MgO(100) (clean surface), surface Mg atom (bonded to 5 O, and to N of the adsorbate; 0.1 Å above the adsorbate-free surface's top heavy atom) beside intact adsorbed NH3, adsorbed at an areal density of 0.71/nm² by HSE06 ΔSCF on r2SCAN+rVV10 geometries (remark: its calibration, in a metal, may not carry over) -> BE(Mg 2p3/2) relative to E_vac of the surface prior to adsorption (single-line experimental calibration) 53.60 eV